DFT results

[PBEsol ΔSCF on r2SCAN+rVV10 geometries] dried amorphous SiO2, with strained, exposed Si and 1.4 free OH per nm², O atom (bonded to Mo) of intact adsorbed MoOCl4, coverage 0.69 per nm² (remark: not checked against measurements; one small patch, and a learned potential made the glass; the surface is metastable, as it has a lower form; at best metastable, as a reacted form is lower; less sure, as electrons probably drifted into a level that the hole pulls down): O 1s core-electron binding energy shift (ΔCEBE) relative to O bound to Mo in an isolated MoOCl₄ molecule = -0.65 eV
[PBEsol ΔSCF on r2SCAN+rVV10 geometries] bare non-crystalline InGaZnO₄, surface Zn atom (bonded to H and 3 O; 1.4 Å below the adsorbate-free surface's top heavy atom) beside reacted SiH3(NiPr2) (split into C6H16NSi (on Ga and O) and H (on Zn)), adsorption density 0.86 nm⁻² (remark: its lab check passed, but had no case like this; one small patch, and a learned potential made the glass; its calibration, in a metal, may not carry over; other products may be lower): EB(Zn 2p3/2) (adsorbate-free surface E_vac = 0, calibrated to one experimental line) = 1026.84 eV
[RPBE//rev-vdW-DF2] the reaction MoF6* → MoF5* + F* on Si-terminated tetragonal MoSi2(112) precovered with 16.9 Si per nm², 1.24 nm² cell (remark: this method puts whole depositions too far uphill; the layer rearranges into a lower form than its reference; the surface itself rearranges; an adsorbed state may be short-lived; a ligand has nearly left the adsorbed molecule; the layer has a lower arrangement that the search missed): reaction energy relative to isolated adsorbed species, without coadsorbate interactions = -0.24 eV
[r2SCAN+rVV10] amorphous Al2O3 with 7.2 OH per nm², inhibitor layer of hexanethiol (bound by HexSH + OH* → C6H13S* + H2O), 1.11 nm² cell, 0.9 molecules per nm² (remark: one patch of a glass that a learned potential made; the slab has a lower form): HOMO level of the slab relative to vacuum = -5.30 eV, conduction band minimum of the slab relative to vacuum = -2.29 eV